- HoMnPS in Cmc21: r2SCAN+rVV10 density ρ 5.52 g/cm3, decomposition energy (negative if stable) 103 meV atom⁻¹
- Au2ScRuO6 in P1: DFT (r2SCAN) density ρ 8.01 g/cm3, decomposition energy (negative if stable) 34 meV atom⁻¹, cohesive energy (E_coh) 4.78 eV per atom, DOS(EF) 0.08 per eV per atom